DFT results

Q: What does r²SCAN give for an excess Al atom in non-crystalline GeS$_{2}$ (defect charge +3, energetically preferred site of each cell, arithmetic mean over cells) (remark: this method missed its lab check; a learned potential made the glass; charge or spin leaves the guest in some cells; the guest binds to a flaw of the glass in some cells)?
A: The nearest-neighbour distance from Al is 2.20 Å.